Simulation summary

FrZnAs (P-6m2), (11-20) surface, 8.5 Å film by DFT-HSE06 => computed bandgap energy 1.52 eV
Cs5AgBr4 (I4/mmm) by PBEsol+D3 => computed bandgap energy 1.67 eV